Computed values

C_Si at the coincidence-site interface between C54 TiSi2(001) and TiN(111) terminated by N, energetically most stable site, solute density 1 per 1.38 nm², commensurate at 7:19 surface cells, rotated through 4.2°, TiN lattice strained by -3.1% and -3.6%, axes labelled so a < b < c by DFT-r2SCAN (remark: an idealized interface, with no sites tried inside the TiN) → shortest C-Si distance from the solute 1.85 Å, shortest C-Ti distance from the solute 2.38 Å, Bader charge on the C solute atom -2.69 e, Voronoi polyhedral volume of the C solute atom 11.1 Å³